{"formula": "corundum (Al2O3)", "case": "Na_Al, direction-averaged, q = -2, n_def = 1e20 cm⁻³, carrier-phonon scattering not included", "xc": "PBEsol (partly with r2SCAN force constants) + T-matrix and Boltzmann transport", "remark": "the same calculation in r2SCAN missed its lab check on dopants that give free carriers; the defect's scattering is probably a little low", "suppression of the phonon thermal conductivity at 300 K [%]": 14, "additional thermal resistivity at 300 K [m K/kW]": 4.5}